Simulation summary

compound & system & functional & remark & effective correlation energy U for defect charge q = +1 [eV] \\
\hline
interstitial C near the interface of nitrided SiO2 on 4H-SiC(11-20) & 0.9 Å into the 4H-SiC from interface 2, bonded to 1 C + 2 Si at charge +2, bonded to 4 Si at charge -2 & HSE06 & one site in one model; the defect moves or rebonds away from this site; its depth differs with its charge; this method missed its lab check & 1.42 \\